Calculated properties

Task: estimate the hybrid DFT (HSE06) result for a vacancy of O next to a vacancy of Si in α-quartz SiO2 (P3221) (in its lowest form at each charge) (remark: the supercell may bias an open shell's anisotropy; depends on the cell's size; a charge isn't stable at this strain; not checked against measurements).
Answer: formation energy at -2% (001) biaxial strain relative to the unstrained crystal, charge state -1, Fermi level at the valence band maximum 72 meV